Computed values

RuV2 (Cmcm, no. 63), (001)-oriented surface, film thickness 8.4 Å by DFT (r2SCAN) → D(E) averaged from about 0.2 eV below to about 0.2 eV above EF 1.018 states/eV per atom
Ag2Si4Y3 (C2/m, no. 12), (010)-oriented surface, film thickness 6.3 Å by DFT (LDA) → D(E) averaged from about 0.2 eV below to about 0.2 eV above EF 0.575 states/eV per atom
MoPt (P4/mmm, no. 123), (101)-oriented surface, film thickness 11.3 Å by r2SCAN+SOC → D(E) averaged from about 0.2 eV below to about 0.2 eV above EF 0.995 states/eV per atom
Nb5PdRu6 (Immm, no. 71), (001)-oriented surface, film thickness 12.7 Å by r2SCAN+SOC → D(E) averaged from about 0.2 eV below to about 0.2 eV above EF 0.716 states/eV per atom
kotulskite (PdTe), (11-20)-oriented surface, film thickness 6.2 Å by vdW-DF3-opt1 (remark: doubtful) → D(E) averaged from about 0.2 eV below to about 0.2 eV above EF 0.483 states/eV per atom
BaCaZn (I4mm, no. 107), (100)-oriented surface, film thickness 13.5 Å by vdW-DF3-opt2 → D(E) averaged from about 0.2 eV below to about 0.2 eV above EF 1.068 states/eV per atom
C6Hf2Ta3V (C2/m, no. 12), (100)-oriented surface, film thickness 14.1 Å by HSE12s → D(E) averaged from about 0.2 eV below to about 0.2 eV above EF 0.266 states/eV per atom
AsCrMnRu (F-43m, no. 216) by DFT (r2SCAN) → D(E) averaged from about 0.2 eV below to about 0.2 eV above EF 0.446 states/eV per atom, average band velocity magnitude at EF 3.010 10⁵ m/s, spin polarisation near the Fermi level 75.79 %, highest spin magnetic moment among all atomic sites 3.885 μ_B
FeSi-type AlPt, (001)-oriented surface, film thickness 9.7 Å by DFT-PBEsol → D(E) averaged from about 0.2 eV below to about 0.2 eV above EF 0.291 states/eV per atom
C2SbSiTi4 (P-6m2, no. 187), (11-20)-oriented surface, film thickness 4.7 Å by DFT-PBEsol → D(E) averaged from about 0.2 eV below to about 0.2 eV above EF 0.648 states/eV per atom
Au2Sn2Sr (P21/m, no. 11), (010)-oriented surface, film thickness 9.2 Å by MS1 → D(E) averaged from about 0.2 eV below to about 0.2 eV above EF 0.488 states/eV per atom
Hf3Pt2Sc, film, in (110) orientation,, ~8 Å thick, indexed on the ordered crystal's axes, outermost Sc replaced by Li by hybrid DFT (HSE06) → D(E) averaged from about 0.2 eV below to about 0.2 eV above EF 0.525 states/eV per atom
C3Ti2W2 (C2/m, no. 12), (001)-oriented surface, film thickness 5.1 Å by DFT (r2SCAN) → D(E) averaged from about 0.2 eV below to about 0.2 eV above EF 0.606 states/eV per atom
Al3AuSc2 (P63/mmc, no. 194), (10-10)-oriented surface, film thickness 13.9 Å by BEEF-vdW → D(E) averaged from about 0.2 eV below to about 0.2 eV above EF 0.853 states/eV per atom
rutile MoO2, (110)-oriented surface, film thickness 6.9 Å by DFT (r2SCAN) → D(E) averaged from about 0.2 eV below to about 0.2 eV above EF 0.471 states/eV per atom
Au2SiTe4 (I-42m, no. 121), (101)-oriented surface, film thickness 5.2 Å by DFT (r2SCAN) → D(E) averaged from about 0.2 eV below to about 0.2 eV above EF 0.758 states/eV per atom
Hf2VC3 (P-3m1), (10-10) surface, 10.9 Å film by DFT (LDA) → D(E) averaged from about 0.2 eV below to about 0.2 eV above EF 0.524 states/eV per atom
Au2Sc2Zn3 (C2/m, no. 12), (100)-oriented surface, film thickness 13.2 Å by mBEEF → D(E) averaged from about 0.2 eV below to about 0.2 eV above EF 0.580 states/eV per atom
SmPdZn (P-62m) by DFT (r2SCAN) → D(E) averaged from about 0.2 eV below to about 0.2 eV above EF 1.237 states/eV per atom, spin polarisation near the Fermi level 67.61 %, highest spin magnetic moment among all atomic sites 5.333 μ_B
Mo3S10Ta2 (Cm, no. 8), 2D slab, 2L by rev-vdW-DF2 → D(E) averaged from about 0.2 eV below to about 0.2 eV above EF 0.322 states/eV per atom
BiIrY (P-62m, no. 189) by DFT (r2SCAN) → D(E) averaged from about 0.2 eV below to about 0.2 eV above EF 0.487 states/eV per atom
AgHf6Sb2 (P-62m, no. 189), (10-10)-oriented surface, film thickness 6.7 Å by DFT (r2SCAN) → D(E) averaged from about 0.2 eV below to about 0.2 eV above EF 1.213 states/eV per atom
YAl (Cmcm) by DFT (r2SCAN) → D(E) averaged from about 0.2 eV below to about 0.2 eV above EF 1.060 states/eV per atom, average band velocity magnitude at EF 2.913 10⁵ m/s
TiTe (Pnma), (001) surface, 10.0 Å film by hybrid DFT (HSE06) → D(E) averaged from about 0.2 eV below to about 0.2 eV above EF 0.264 states/eV per atom
Ir7Rh2 (P-31m, no. 162), (10-10)-oriented surface, film thickness 8.1 Å by BEEF-vdW (remark: doubtful) → D(E) averaged from about 0.2 eV below to about 0.2 eV above EF 1.294 states/eV per atom
CSbTi2 (P63/mmc, no. 194), (10-10)-oriented surface, film thickness 11.1 Å by r2SCAN+SOC → D(E) averaged from about 0.2 eV below to about 0.2 eV above EF 0.786 states/eV per atom
AlIr2Zn, film, in (110) orientation,, t ≈ 13 Å, outermost Ir atoms replaced with Sc by DFT-PBEsol (remark: doubtful) → D(E) averaged from about 0.2 eV below to about 0.2 eV above EF 0.561 states/eV per atom
Y2Cu2Ga (Cmmm), (100) surface, 8.1 Å film by DFT-PBEsol → D(E) averaged from about 0.2 eV below to about 0.2 eV above EF 0.855 states/eV per atom
La3Pt2RhSn3 (P-62m, no. 189), (10-10)-oriented surface, film thickness 13.1 Å by DFT-PBEsol → D(E) averaged from about 0.2 eV below to about 0.2 eV above EF 0.517 states/eV per atom
RuNiSi, (001) film, about 10 Å thick (on the ordered crystal's own axes) by optB88-vdW → D(E) averaged from about 0.2 eV below to about 0.2 eV above EF 0.938 states/eV per atom
Pd3TiZn2 (P4/mmm, no. 123) by BEEF-vdW → D(E) averaged from about 0.2 eV below to about 0.2 eV above EF 0.483 states/eV per atom, spin polarisation near the Fermi level 3.99 %, highest spin magnetic moment among all atomic sites 0.460 μ_B
Fe2PtPdNi2 (P4/mmm), (110) surface, 11.1 Å film by DFT-PBEsol → D(E) averaged from about 0.2 eV below to about 0.2 eV above EF 1.043 states/eV per atom, highest spin magnetic moment among all atomic sites 3.082 μ_B